Q: What does WC give for Sc4Ru (space group I4/m)?
A: The density of states within about 0.2 eV of the Fermi level is 1.127 states/eV per atom.

Q: What does HSEsol give for PdS2 (space group Pnnm)?
A: The density of states within about 0.2 eV of the Fermi level is 0.362 states/eV per atom.

Measurements on unstrained MnCo2Si (L21, Fm-3m) find an ordered moment of 3.6 μB (for Mn).
Q: What does GGA-PBEsol give for full-Heusler MnCo2Si (+2.4% biaxial strain in the (001) plane, other dimensions held)?
A: The density of states within about 0.2 eV of the Fermi level is 0.315 states/eV per atom, the mean Fermi velocity is 5.043 10⁵ m/s, the spin polarisation near the Fermi level is 98.53 %, the largest spin moment on one atom is 2.901 μB, the energy relative to the unstrained cell is 19.58 meV/atom and the mean in-plane stress, positive in tension is 11.50 GPa.

Q: What does MS-B86bl give for B2 MgLa (space group Pm-3m)?
A: The density of states within about 0.2 eV of the Fermi level is 1.012 states/eV per atom and the mean Fermi velocity is 3.518 10⁵ m/s.

Q: What does HSE give for Pt2Ag3 (space group I4/mmm)?
A: The density of states within about 0.2 eV of the Fermi level is 0.306 states/eV per atom, the shear modulus (Hill average) is 43.99 GPa, the Young's modulus (Hill average) is 119.8 GPa, the elastic constant C11 is 243.6 GPa, the elastic constant C12 is 81.40 GPa and the elastic constant C13 is 118.8 GPa.

Q: What does r²SCAN+rVV10 give for FePTe4 (space group C2/m)?
A: The density of states within about 0.2 eV of the Fermi level is 0.524 states/eV per atom.

Task: estimate the SOGGA result for AgCu2Ru5 (space group Cm).
Answer: density of states within about 0.2 eV of the Fermi level 0.947 states/eV per atom

Task: estimate the r²SCAN result for Co5PtCu (space group I4mm).
Answer: density of states within about 0.2 eV of the Fermi level 0.725 states/eV per atom, spin polarisation near the Fermi level -59.65 % and largest spin moment on one atom 1.962 μB